DFT results

r²SCAN+rVV10 predicts that the reaction [C4H9S]* + SiH(NMe2)3 → NMe2* + [C4H9S]SiH(NMe2)2 (SiH(NMe2)3 = tris(dimethylamino)silane) at a full inhibitor layer of butanethiol (bound by BuSH → C4H9S* + ½ H2; 6.1 per nm²) on bare W(110) (1.48 nm² cell) (remark: not checked against measurements; from a constrained structure, not a true saddle) has a transition-state energy referenced to the reactants at infinite separation of 9.37 eV and an E$_{TS}$ − E$_{IS}$, with the adsorbed state as initial state (IS) of 9.83 eV.